gaseous Sn(vinyl)⁻, triplet, anion of: vinyltin / r2SCAN-D4//ωB97X-D3(BJ) (remark: the singlet is spin-contaminated, so the true gap is probably about twice this) / singlet–triplet electronic energy gap (ES − ET) 0.18 eV
gaseous PtOCl⁺, triplet, cation of: chlorooxoplatinum / PBE0-D3(BJ)//ωB97X-D3(BJ) (remark: the singlet is spin-contaminated, so the true gap is probably about twice this) / singlet–triplet electronic energy gap (ES − ET) 0.25 eV
gaseous MoCl3(NCMe)⁺, triplet, cation of: (acetonitrile)trichloromolybdenum / r2SCAN-D4//ωB97X-D3(BJ) (remark: the singlet is spin-contaminated, so the true gap is probably about twice this) / singlet–triplet electronic energy gap (ES − ET) 0.35 eV
gaseous Zn(NMe2)⁺, triplet, cation of: (dimethylamido)zinc / r2SCAN-D4//ωB97X-D3(BJ) (remark: the singlet is spin-contaminated, so the true gap is probably about twice this) / singlet–triplet electronic energy gap (ES − ET) 0.13 eV
gaseous SMe⁺, triplet, cation of: methanethiyl radical / B2GP-PLYP-D3(BJ)//ωB97X-D3(BJ) (remark: the singlet is spin-contaminated, so the true gap is probably about twice this) / singlet–triplet electronic energy gap (ES − ET) 0.44 eV
gaseous ZrH⁺, triplet, cation of: zirconium monohydride / PBE0-D3(BJ)//ωB97X-D3(BJ) (remark: the singlet is spin-contaminated, so the true gap is probably about twice this) / singlet–triplet electronic energy gap (ES − ET) 0.24 eV
gaseous CuF(dmap)⁺, triplet, cation of: (1-dimethylamino-2-propoxo)fluorocopper / B2GP-PLYP-D3(BJ)//ωB97X-D3(BJ) (remark: the singlet is spin-contaminated, so the true gap is probably about twice this; a ground state's spin is unsure; the ion is at best metastable) / singlet–triplet electronic energy gap (ES − ET) 0.05 eV
gaseous Rh(NH2)2⁻, triplet, anion of: diamidorhodium / PBE0-D3(BJ)//ωB97X-D3(BJ) (remark: the singlet is spin-contaminated, so the true gap may differ much; a ground state's spin is unsure) / singlet–triplet electronic energy gap (ES − ET) 0.04 eV
gaseous W(O)H2, name: dihydridooxotungsten / B2GP-PLYP-D3(BJ)//ωB97X-D3(BJ) (remark: the singlet is spin-contaminated, so the true gap is probably about twice this) / singlet–triplet electronic energy gap (ES − ET) 0.29 eV
gaseous Ge(NH2)⁻, triplet, anion of: amidogermanium / ωB97M-V//ωB97X-D3(BJ) (remark: the singlet is spin-contaminated, so the true gap is probably about twice this) / singlet–triplet electronic energy gap (ES − ET) 0.14 eV
gaseous RuHF2⁺, triplet, cation of: difluorohydridoruthenium / PBE0-D3(BJ)//ωB97X-D3(BJ) (remark: the singlet is spin-contaminated, so the true gap is probably about twice this) / singlet–triplet electronic energy gap (ES − ET) 0.33 eV
gaseous NbMe4⁻, triplet, anion of: tetramethylniobium / B2GP-PLYP-D3(BJ)//ωB97X-D3(BJ) (remark: the singlet is spin-contaminated, so the true gap is probably about twice this) / singlet–triplet electronic energy gap (ES − ET) 0.35 eV
gaseous TiH⁻, triplet, anion of: titanium monohydride / PBE0-D3(BJ)//ωB97X-D3(BJ) (remark: the singlet is spin-contaminated, so the true gap is probably about twice this) / singlet–triplet electronic energy gap (ES − ET) 0.50 eV
gaseous VOF, name: fluorooxovanadium / B2GP-PLYP-D3(BJ)//ωB97X-D3(BJ) (remark: the singlet is spin-contaminated, so the true gap is probably about twice this) / singlet–triplet electronic energy gap (ES − ET) 0.33 eV
gaseous MoMe5⁻, triplet, anion of: pentamethylmolybdenum / B2GP-PLYP-D3(BJ)//ωB97X-D3(BJ) (remark: the singlet is spin-contaminated, so the true gap is probably about twice this) / singlet–triplet electronic energy gap (ES − ET) 0.43 eV
gaseous NBr2⁻, triplet, in loosely held pieces, anion of: nitrogen dibromide / ωB97M-V//ωB97X-D3(BJ) / singlet–triplet electronic energy gap (ES − ET) 0.28 eV
gaseous NbF2Cl, name: chlorodifluoroniobium / PBE0-D3(BJ)//ωB97X-D3(BJ) (remark: the singlet is spin-contaminated, so the true gap may differ much) / singlet–triplet electronic energy gap (ES − ET) 0.24 eV
gaseous IrF3(NH2)⁻, triplet, anion of: amidotrifluoroiridium / PBE0-D3(BJ)//ωB97X-D3(BJ) (remark: the singlet is spin-contaminated, so the true gap may differ much) / singlet–triplet electronic energy gap (ES − ET) 0.25 eV
gaseous BiBr2⁻, triplet, anion of: bismuth dibromide / r2SCAN-D4//ωB97X-D3(BJ) / singlet–triplet electronic energy gap (ES − ET) 0.40 eV
gaseous MoOCl3⁻, triplet, anion of: trichlorooxomolybdenum / r2SCAN-D4//ωB97X-D3(BJ) (remark: the singlet is spin-contaminated, so the true gap is probably about twice this) / singlet–triplet electronic energy gap (ES − ET) 0.23 eV
gaseous Co(CO)4⁺, triplet, cation of: tetracarbonylcobalt / PBE0-D3(BJ)//ωB97X-D3(BJ) (remark: a ground state's spin is unsure) / singlet–triplet electronic energy gap (ES − ET) 0.28 eV
gaseous RhF6⁻, triplet, anion of: rhodium hexafluoride / ωB97M-V//ωB97X-D3(BJ) (remark: the singlet is spin-contaminated, so the true gap is probably about twice this) / singlet–triplet electronic energy gap (ES − ET) 0.29 eV
gaseous RhCp(NMe3), name: (cyclopentadienyl)(trimethylamine)rhodium / B2GP-PLYP-D3(BJ)//ωB97X-D3(BJ) / singlet–triplet electronic energy gap (ES − ET) 0.08 eV
gaseous Mo(EtCp)(NO), name: (ethylcyclopentadienyl)(nitrosyl)molybdenum / ωB97M-V//ωB97X-D3(BJ) (remark: a ground state's spin is unsure) / singlet–triplet electronic energy gap (ES − ET) 0.12 eV / quintet-state electronic energy with respect to the triplet state 0.37 eV